Computed values

We ran r²SCAN on RhH2 (Fm-3m, cubic) and found that its ΔH_f is 0.0 eV/atom.

We ran r2SCAN+rVV10 on Na5O2Cl (R3m, rhombohedral) and found that its ΔH_f is -1.5 eV/atom.

We ran r2SCAN+rVV10 on La4PSe3 (Pm-3m) and found that its ΔH_f is -2.2 eV/atom.

We ran r²SCAN on gamma'-MoC (P63/mmc) and found that its ΔH_f is 0.1 eV/atom. Measurements on MoC (simple hexagonal, P-6m2) find a formation enthalpy of -8.4 kJ/mol, or -0.0435 eV/atom (298 K).

We ran r²SCAN on K4MgGa5 (Imm2, orthorhombic) and found that its ΔH_f is -0.2 eV/atom.

We ran HSE on LiLuO2 (R-3m) and found that its ΔH_f is -2.9 eV/atom.

When Li2Ba3CuAs3 (P-6m2, hexagonal) is calculated with GGA-PBE, the ΔH_f is -0.9 eV/atom.

We ran r2SCAN+D4 on LuBiS3 (R3c, rhombohedral) and found that its ΔH_f is -1.4 eV/atom.

When BaPb(CO3)2 (Pmm2, orthorhombic) is calculated with r²SCAN, the ΔH_f is -1.9 eV/atom.

When Ga2BO3(BO3) (P1, triclinic) is calculated with r²SCAN, the ΔH_f is -2.3 eV/atom.

We ran r2SCAN+rVV10 on HgMo3Te2Se4 (P-6m2, hexagonal) and found that its ΔH_f is -0.5 eV/atom.

We ran r²SCAN on AgNbO3 (C2/m) and found that its ΔH_f is -2.1 eV/atom.

We ran r²SCAN on Sr2Ca6P (Fm-3m, cubic) and found that its ΔH_f is -0.3 eV/atom.

When ordered Hg0.25Cd0.75S (C2/m, monoclinic) is calculated with r2SCAN+rVV10, the ΔH_f is -0.5 eV/atom.

When BaHfSe3 (Pnma, orthorhombic) is calculated with r2SCAN+rVV10, the ΔH_f is -1.9 eV/atom.

When Li4O(O2) (C2/m) is calculated with r²SCAN, the ΔH_f is -1.7 eV/atom.